isolated slab with 2 metal-atom layers built from bulk ferroelectric Pca21 ZrO2 in the (001) orientation, polar axis: c, cell area: 27 Å², H2O uptake: 2 per face per cell, face labels: as-cut polarization | HSE06 on r²SCAN+rVV10 geometries (remark: not checked against measurements) | polymorph energy of the bulk from which the slab was cut, measured from the monoclinic (P21/c) bulk: 62.7 meV per cation
a free-standing (112) film of 8 cation layers cut from tetragonal (P42/nmc) HfO2, indexed on a 3.6 × 3.6 × 5.2 Å cell, with 3 × (O added as a peroxide) on each face per 36 Å² cell | PBEsol on r²SCAN+rVV10 geometries (remark: not checked against measurements) | polymorph energy of the bulk from which the slab was cut, measured from the monoclinic (P21/c) bulk: 134.8 meV per cation
t-Hf0.5Zr0.5O2 (101) slab in vacuum (P42/nmc, 5 cation layers), indices based on a 3.6 × 3.6 × 5.2 Å unit cell, layered Hf/Zr ordering, 1 adsorbed NH3 per face, 45 Å² surface cell | LDA on r²SCAN+rVV10 geometries (remark: not checked against measurements) | polymorph energy of the bulk from which the slab was cut, measured from the monoclinic (P21/c) bulk: 84.7 meV per cation